| crystal | symmetry | theory | colour CIELAB (L*) | colour CIELAB (a*) | colour CIELAB (b*) | colour CIELAB (C*) |
|---|---|---|---|---|---|---|
| CsAu3Si | C2/m, #12 | r²SCAN | 68 | -1 | -2 | 2 |